With r2SCAN, we obtain for RuZnY2O6 [P212121] a heat of formation of -2.61 eV per atom. Calculations on SnGa2Fe [I-4] with r2SCAN yield a volume of 19.5 A^3/atom. With r2SCAN, we obtain for Mn3BaSe4 [P3121] a maximum on-site magnetic moment of 4.23 Bohr magnetons, a saturation magnetization of 0.00 T and a ferromagnetic stabilization energy relative to the lowest competing magnetic order of -154 meV per magnetic atom. With r2SCAN, we obtain for Mn23Si6 [Fm-3m] a total magnetic moment per atom of 0.20 μB per atom. With r2SCAN, we obtain for VTiNd2O6 [P21/c] a volume of 12.0 A^3/atom. Calculations on Mo2Ni3N4 [R-3m] with r2SCAN (remark: the magnetic order is undecided) yield a maximum on-site magnetic moment of 0.37 Bohr magnetons, a saturation magnetization of 0.13 T, an absolute spin polarisation at the Fermi level of 68 % and a ferromagnetic stabilization energy relative to the lowest competing magnetic order of 0.0 meV per magnetic atom. Calculations on AgSnF5·H2O [Pc] with HSE06 yield a theoretical smallest valence-to-conduction band separation at the same k-point of 4.12 eV and a theoretical band gap with SOC of 3.93 eV. With r2SCAN, we obtain for Ru2ZrO6 [Pmn21] a theoretical bandgap of 0.00 eV. With PBEsol, we obtain for CrTiGe [P-62m] a modulus of rigidity (G) of 81 GPa and a Young's modulus of elasticity of 208 GPa. With r2SCAN, we obtain for AuCu8Ni3Mn4 [P4mm] an energy of the lowest non-altermagnetic order relative to the lowest altermagnetic order of -20.6 meV per magnetic atom. With r2SCAN, we obtain for WZrB3 [Cmcm] a modulus of rigidity (G) of 226 GPa and a Young's modulus of elasticity of 538 GPa. With r2SCAN, we obtain for Al4FeMn [P4/mmm] a volume of 13.3 A^3/atom. With r2SCAN, we obtain for Pt4Co3Sb [P4/mmm] a density of 15.50 g/cm³, an E_hull (compound itself excluded from the hull) of 83 meV atom⁻¹, a cohesive energy E_c of 5.06 eV per atom and a density of states at the Fermi level of 0.41 per eV per atom. Calculations on HfFeSi3 [Pnma] with r2SCAN yield a volume of 14.0 A^3/atom. Calculations on MgMnVP2O8F2 [P-1] with r2SCAN+U yield a spin-spiral stabilization energy relative to the most stable collinear configuration of 0.0 meV per magnetic atom, a relative reduction in the energy cost of a spin twist due to competing magnetic couplings of 25 %, an angular deviation δθ from collinearity for the nearest twisted spin pair in the magnetic spiral of 0.00 degrees and a spin-spiral twist rate q of 0 ° per nm. With r2SCAN, we obtain for Cs4CNBr3 [R3m] a bulk modulus B_0 of 12 GPa.